Lead on the gallium site (Pb_{Ga}) (site 1 of 4) in Ga6P5Sb [#8] (substitution level 1/18) was studied in PET-OMat-S (machine-learned potential), where its substitutional energy equals 1.19 eV. Within r2SCAN, silicon on the arsenic site (Si_{As}) in FrK2As (francium potassium arsenide) [#225] (substitution level 1/8) is found to have a substitutional energy of 2.88 eV. Within PBEsol, tin on the aluminum site (Sn_{Al}) (site 1 of 2) in Sc9Al3O2 (scandium aluminum oxide) [#164] (substitution level 1/6) is found to have a substitutional energy of -0.70 eV. Pt substituting for V in tetragonal scheelite BiVO4 [I41/a] (1 in 4) was studied in vdW-DF-cx (remark: doubtful: it includes the strain energy of another functional's geometry), where its substitutional energy equals 10.06 eV. Within r2SCAN, gallium on the gold site (Ga_{Au}) in Ba2AuZn3 intermetallic [#69] (substitution level 1/4) (remark: doubtful) is found to have a substitutional energy of 0.55 eV. Within PET-MAD-S 1.6 (machine-learned potential), Li substituting for Ge (site 1 of 2) in Ge [P43212] (1 in 48) is found to have a substitutional energy of 0.74 eV. Within PBEsol, tin on the gallium site (Sn_{Ga}) (site 4 of 4) in ordered GaAs0.5Sb0.5 [#1] (substitution level 1/16) (remark: doubtful) is found to have a substitutional energy of 0.91 eV. Te substituting for Sb in CdSbP [C2] (1 in 8) was studied in r2SCAN, where its substitutional energy equals 0.34 eV. Within PBEsol, gallium on the germanium site (Ga_{Ge}) in HfCoGe (hafnium cobalt germanide) [#129] (substitution level 1/8) is found to have a substitutional energy of 0.66 eV. Within SevenNet-l3i5 (machine-learned potential), tellurium on the selenium site (Te_{Se}) (site 2 of 4) in TiHf2TaSe8 (titanium hafnium tantalum selenide) [#10] (substitution level 1/16) (remark: doubtful: it includes the strain energy of another functional's geometry) is found to have a substitutional energy of 0.56 eV. Within PBEsol, potassium on the lanthanum site (K_{La}) in LaYIn6 intermetallic [#123] (substitution level 1/4) is found to have a substitutional energy of 2.37 eV. Antimony on the ruthenium site (Sb_{Ru}) in B2 RuAl [#221] (substitution level 1/16) was studied in PBEsol, where its substitutional energy equals 1.46 eV. Within PET-OMat-S (machine-learned potential), Lu substituting for Sc (next to 8 Mg and 6 Sc) in CaMg5Sc4 [P4/mmm] (1 in 16) is found to have a substitutional energy of 0.01 eV. Zn substituting for Cu in stannite Cu2HgGeS4 [I-42m] (1 in 8) was studied in r2SCAN, where its substitutional energy equals 0.06 eV. Arsenic on the selenium site (As_{Se}) (site 3 of 5) in Hf2Pt2Se5Te3 [#6] (substitution level 1/10) was studied in PET-OMat-S (machine-learned potential) (remark: doubtful: it includes the strain energy of another functional's geometry), where its substitutional energy equals 1.41 eV. Within r2SCAN+D3(BJ), fluorine on the oxygen site (F_{O}) in OsOCl2 [#71] (substitution level 1/9) (remark: doubtful) is found to have a substitutional energy of -0.11 eV. Silver on the zinc site (Ag_{Zn}) in Sr4Zn2AlSi5 (strontium zinc aluminum silicide) [#187] (substitution level 1/6) was studied in LDA (remark: doubtful: it includes the strain energy of another functional's geometry), where its substitutional energy equals 0.17 eV. Within r2SCAN+rVV10, Zn substituting for Ga (next to 1 In, 1 S and 2 Se) in a sheet of InGa3Se3S (1 in 12) (remark: doubtful: it includes the strain energy of another functional's geometry) is found to have a substitutional energy of 0.75 eV. P substituting for N in Sc3SnN2 [P63/mmc] (1 in 12) was studied in LDA (remark: doubtful: it includes the strain energy of another functional's geometry), where its substitutional energy equals 2.95 eV. Bismuth on the selenium site (Bi_{Se}) (site 3 of 4) in Hf3TiSe4Te4 [#156] (substitution level 1/12) was studied in r2SCAN+D3(BJ), where its substitutional energy equals 2.97 eV. Palladium on the tantalum site (Pd_{Ta}) in rock-salt TaC [#225] (substitution level 1/16) was studied in optB86b-vdW (remark: doubtful: it includes the strain energy of another functional's geometry), where its substitutional energy equals 4.98 eV. Vanadium on the tungsten site in Al2WO6 (aluminum tungsten oxide) [#136] (substitution level 1/4) was studied in LAK (remark: doubtful: it includes the strain energy of another functional's geometry), where its substitutional energy equals 1.75 eV. Bismuth on the tellurium site (Bi_{Te}) in InTeS [#63] (substitution level 1/12) was studied in PBEsol, where its substitutional energy equals 0.33 eV. Within PBEsol, iron on the cobalt site (Fe_{Co}) in CrMn2Co intermetallic [#225] (substitution level 1/8) (remark: doubtful) is found to have a substitutional energy of 0.26 eV. Iodine on the sulfur site (I_{S}) in LuSBr [#59] (substitution level 1/8) was studied in HSE06+D3(BJ) (remark: doubtful: it includes the strain energy of another functional's geometry), where its substitutional energy equals 2.55 eV. Tungsten on the titanium site (W_{Ti}) (site 2 of 2) in Ti3NTe [#63] (substitution level 1/18) was studied in HSE06, where its substitutional energy equals 2.09 eV. Within HSE06, La substituting for Mg (site 1 of 2) in MgCd2ZnO4 [Cm] (1 in 4) (remark: doubtful: it includes the strain energy of another functional's geometry) is found to have a substitutional energy of -1.45 eV. Within SevenNet-l3i5 (machine-learned potential), copper on the silver site (Cu_{Ag}) in AgMnTiS4 (silver manganese titanium sulfide) [#74] (substitution level 1/4) is found to have a substitutional energy of -0.45 eV. Barium on the strontium site (Ba_{Sr}) in SrPdAgSi2 (strontium palladium silver silicide) [#119] (substitution level 1/5) was studied in HSE06, where its substitutional energy equals 0.41 eV. Lead on the aluminum site (Pb_{Al}) (next to 6 Al, 2 Cu and 6 Ru) in Ru5CuAl6 intermetallic [#12] (substitution level 1/12) was studied in r2SCAN, where its substitutional energy equals 3.18 eV. Within PBEsol, calcium on the magnesium site (Ca_{Mg}) (site 1 of 2) in Mg2WMoO6 (magnesium tungsten molybdenum oxide) [#146] (substitution level 1/8) is found to have a substitutional energy of -1.02 eV. Within MS1, zinc on the aluminum site (Zn_{Al}) in Ta3Al2C (tantalum aluminum carbide) [#213] (substitution level 1/8) is found to have a substitutional energy of 0.12 eV.